Computed values

A Si atom (in a molecule with no bond to the surface; bonded to 3 O and C) of intact adsorbed (3-aminopropyl)triethoxysilane on amorphous SiO2 with 4.1 OH per nm² (coverage 0.69 per nm²) was studied in HSE06 ΔSCF on r2SCAN+rVV10 geometries (remark: its lab check passed, but had no case like this; one small patch, and a learned potential made the glass; the surface is metastable, as it has a lower form), where its Si 2p3/2 binding energy (referenced to the vacuum level of the adsorbate-free surface, calibrated to one measured line) equals 107.65 eV and its ΔBE(Si 2p3/2) vs. the substrate peak equals -1.26 eV.

Within r2SCAN ΔSCF on r2SCAN+rVV10 geometries, a surface Si atom (bonded to 3 Si, and to Hf of the adsorbate; 0.2 Å below the adsorbate-free surface's top heavy atom; one of 2 alike) beside intact adsorbed HfI4 on clean Si(100)-p(2×2) surface with asymmetric dimers (surface coverage 0.85 nm⁻²) (remark: its lab check passed, but had no case like this) is found to have a Si 2p3/2 binding energy (referenced to the vacuum level of the adsorbate-free surface, calibrated to one measured line) of 103.48 eV, a ΔBE(Si 2p3/2) vs. the substrate peak of -0.76 eV, an initial-state Si 2p3/2 chemical shift referenced to the substrate signal of -0.64 eV and a final-state contribution to the Si 2p3/2 core-level shift relative to the substrate peak of -0.12 eV.

A surface Si atom (bonded to 4 Ni and Si, and to O of the adsorbate; 0.1 Å above the adsorbate-free surface's top heavy atom; one of 2 alike) beside reacted CF3COOH (split into OH (on Si) and C2F3O (on Ni and Si)) on bare Pnma-NiSi(010) (shortest cell edge along b) (surface coverage 0.89 nm⁻²) was studied in PBEsol ΔSCF on r2SCAN+rVV10 geometries (remark: its lab check passed, but had no case like this; the thin slab distorts; the surface is metastable, as it has a lower form; other products may be lower), where its BE(Si 2p3/2) relative to the Fermi edge with single-line experimental calibration equals 99.88 eV and its ΔBE(Si 2p3/2) vs. the substrate peak equals 0.11 eV.

A Si atom (in Cl5Si2; bonded to 2 Cl and Si, and to 2 O of the surface) of the adsorbed product of the step O-H* + Si2Cl6 → O-Si(SiCl3)Cl2* + HCl (SiCl3 = trichlorosilyl) on hydroxylated monoclinic HfO2(-111), with 2.3 terminal OH and 2.3 bridging OH per nm² (coverage 0.76 per nm²) was studied in PBEsol ΔSCF on r2SCAN+rVV10 geometries (remark: its lab check passed, but had no case like this; the product may have lower forms), where its Si 2p3/2 binding energy (referenced to the vacuum level of the adsorbate-free surface, calibrated to one measured line) equals 106.69 eV.

Within RPBE ΔSCF on r2SCAN+rVV10 geometries, a surface Si atom (bonded to Si and 3 Ti, and to N of the adsorbate; level with the adsorbate-free surface's top heavy atom; one of 2 alike) beside intact adsorbed NO on clean C54-TiSi$_2$(001) (surface coverage 0.64 nm⁻²) (remark: its lab check passed, but had no case like this; the thin slab distorts; the surface is metastable, as it has a lower form; at best metastable, as a reacted form is lower) is found to have a BE(Si 2p3/2) relative to the Fermi edge with single-line experimental calibration of 99.75 eV and a ΔBE(Si 2p3/2) vs. the substrate peak of 0.67 eV.

A surface Si atom (bonded to 4 N; 3.5 Å below the adsorbate-free surface's top heavy atom) beside reacted HfBr4 (split into Br3Hf (on N) and Br (on Si)) on amorphous Si$_3$N$_4$ surface with 4.3 NH$_2$ and 4.3 NH groups per nm² (surface coverage 0.86 nm⁻²) was studied in r2SCAN ΔSCF on r2SCAN+rVV10 geometries (remark: its lab check passed, but had no case like this; one small patch, and a learned potential made the glass; the surface is metastable, as it has a lower form; other products may be lower), where its Si 2p3/2 binding energy (referenced to the vacuum level of the adsorbate-free surface, calibrated to one measured line) equals 105.32 eV, its ΔBE(Si 2p3/2) vs. the substrate peak equals 0.08 eV, its initial-state Si 2p3/2 chemical shift referenced to the substrate signal equals 0.13 eV and its final-state contribution to the Si 2p3/2 core-level shift relative to the substrate peak equals -0.05 eV.

A surface Si atom (bonded to 3 Ge, and to C of the adsorbate; 0.4 Å below the adsorbate-free surface's top heavy atom) beside reacted AlMe3 (split into C2H6Al (on Ge and Si) and CH3 (on Si)) on clean Si$_{0.5}$Ge$_{0.5}$(100)-p(2×2) with buckled dimers (surface coverage 0.82 nm⁻²) was studied in r2SCAN ΔSCF on r2SCAN+rVV10 geometries (remark: its lab check passed, but had no case like this; one random arrangement of the alloy; other products may be lower), where its Si 2p3/2 binding energy (referenced to the vacuum level of the adsorbate-free surface, calibrated to one measured line) equals 104.35 eV, its ΔBE(Si 2p3/2) vs. the substrate peak equals 0.14 eV, its initial-state Si 2p3/2 chemical shift referenced to the substrate signal equals -0.04 eV and its final-state contribution to the Si 2p3/2 core-level shift relative to the substrate peak equals 0.18 eV.

A Si atom (bonded to 2 N and 2 C) of intact adsorbed SiMe2(NMe2)2 on hydroxylated ($\bar{1}$11) face of monoclinic-phase ZrO$_2$ bearing 4.5 bridging OH groups per square nanometer (surface coverage 0.75 nm⁻²) was studied in HSE06 ΔSCF on r2SCAN+rVV10 geometries (remark: its lab check passed, but had no case like this; a bond of the surface opens), where its Si 2p3/2 binding energy (referenced to the vacuum level of the adsorbate-free surface, calibrated to one measured line) equals 106.31 eV.

A surface Si atom (bonded to 3 Co and Si, and to O of the adsorbate; level with the adsorbate-free surface's top heavy atom) beside reacted H2O2 (split into OH (on Si) and OH (on Co and Si)) on bare CoSi$_2$(111) slab whose topmost trilayer is Si–Co–Si (surface coverage 0.91 nm⁻²) was studied in RPBE ΔSCF on r2SCAN+rVV10 geometries (remark: its lab check passed, but had no case like this; other products may be lower), where its BE(Si 2p3/2) relative to the Fermi edge with single-line experimental calibration equals 99.67 eV and its ΔBE(Si 2p3/2) vs. the substrate peak equals 0.17 eV.

Within PBEsol ΔSCF on r2SCAN+rVV10 geometries, a Si atom (bonded to 2 Cl, and to O and Ru of the surface) of intact adsorbed SiCl2 on Ru(0001), with a quarter layer of O in hcp hollows (2×2) (coverage 0.99 per nm²) (remark: its lab check passed, but had no case like this; a bond of the surface opens) is found to have a BE(Si 2p3/2) relative to the Fermi edge with single-line experimental calibration of 100.81 eV.

Within PBEsol ΔSCF on r2SCAN+rVV10 geometries, a Si atom (in C3H9Si; bonded to 3 C, and to N of the surface) of the adsorbed product of the step N-H* + SiMe3(NMe2) → N-SiMe3* + HNMe2 on AlN(10$\bar{1}$0) with 1 ML of NH$_2$ on Al and 1 ML of H on N (1 ML = one per top-layer atom of that element) (surface coverage 1.08 nm⁻²) (remark: its lab check passed, but had no case like this; the product may have lower forms) is found to have a Si 2p3/2 binding energy (referenced to the vacuum level of the adsorbate-free surface, calibrated to one measured line) of 104.59 eV.